DFT results

TiCoCu in P4/nmm, platinum substitutional on copper (PtCu), sublattice concentration 1/8
functional: DFT (PBEsol)
near-Fermi-level density of states (DOS, window half-width ≈ 0.4 eV): 0.775 states/eV per atom
DOS spin polarization near E_F: -31.01 %
net magnetic moment of the simulation cell (spin only): 5.808 Bohr magnetons
maximum atom-resolved spin moment: 1.239 Bohr magnetons

CaPd₄Al₆ in P6̄m2, neutral palladium self-interstitial (Pdᵢ), 33-atom host supercell
functional: BEEF-vdW
near-Fermi-level density of states (DOS, window half-width ≈ 0.4 eV): 0.329 states/eV per atom

Ca2Pd4AgSb3 in P-4m2
functional: DFT (PBEsol)
near-Fermi-level density of states (DOS, window half-width ≈ 0.4 eV): 0.447 states/eV per atom

Ba6Ga5N in R-3c, neutral Ga vacancy (3-fold site), 24-atom cell
functional: HLE17
near-Fermi-level density of states (DOS, window half-width ≈ 0.4 eV): 0.548 states/eV per atom

Co₂Ru₄Ni₆Cu₃ in C2/m
functional: DFT (PBEsol)
near-Fermi-level density of states (DOS, window half-width ≈ 0.4 eV): 1.202 states/eV per atom
DOS spin polarization near E_F: -12.74 %
maximum atom-resolved spin moment: 0.962 Bohr magnetons
mixing energy relative to Co₂Ni₂Cu and Ru₂Ni₂Cu in the P3̄m1 structure: 11.38 meV atom⁻¹

Sc₂AgGa in P4/mmm, germanium substitutional on gallium (GeGa), sublattice concentration 1/8
functional: HISS
near-Fermi-level density of states (DOS, window half-width ≈ 0.4 eV): 0.431 states/eV per atom

CaLaPt₂Ni₆B₂ in P6/mmm, neutral antisite lanthanum on the platinum sublattice (LaPt), 36-atom host supercell
functional: AM05
near-Fermi-level density of states (DOS, window half-width ≈ 0.4 eV): 0.413 states/eV per atom

NiSi₂ (nickel disilicide) in I4/mmm, cobalt substitutional on nickel (CoNi), -0.75% (001) epitaxial strain, dopant fraction 1/8
functional: DFT (PBEsol)
near-Fermi-level density of states (DOS, window half-width ≈ 0.4 eV): 0.258 states/eV per atom

Ga3Se4 in P-43m, neutral C interstitial, 28-atom cell
functional: HSE06 hybrid DFT
near-Fermi-level density of states (DOS, window half-width ≈ 0.4 eV): 0.218 states/eV per atom

Pd₂In₃ in P3̄m1, tantalum substitutional on palladium (TaPd), sublattice concentration 1/12
functional: HISS
near-Fermi-level density of states (DOS, window half-width ≈ 0.4 eV): 0.265 states/eV per atom

ordered VTa₀.₅Nb₀.₅O₄ in Immm
functional: HSE06 hybrid DFT
near-Fermi-level density of states (DOS, window half-width ≈ 0.4 eV): 0.001 states/eV per atom
maximum atom-resolved spin moment: 1.640 Bohr magnetons

Sc₄Rh₈Zn₂InGe in C2/m
functional: HSE06 hybrid DFT
near-Fermi-level density of states (DOS, window half-width ≈ 0.4 eV): 0.183 states/eV per atom
mixing energy relative to Sc₂Rh₄ZnIn and Sc₂Rh₄ZnGe in the R3̄m structure: -4.224 meV atom⁻¹

NiAs-type aluminum arsenide in P6$_3$/mmc, substitutional bismuth impurity at the aluminum site, substitution level 1/18
functional: DFT-LDA
remark: doubtful
near-Fermi-level density of states (DOS, window half-width ≈ 0.4 eV): 0.240 states/eV per atom

SrPd₂SiAs in I4mm
functional: optB88-vdW
near-Fermi-level density of states (DOS, window half-width ≈ 0.4 eV): 0.500 states/eV per atom

TaSn₃S₄Se₄ in P2/m
functional: rVV10
near-Fermi-level density of states (DOS, window half-width ≈ 0.4 eV): 0.213 states/eV per atom

Sc₆Sb₂P in P6̄2m, neutral scandium self-interstitial (Scᵢ), 27-atom host supercell
functional: DFT (PBEsol)
near-Fermi-level density of states (DOS, window half-width ≈ 0.4 eV): 0.975 states/eV per atom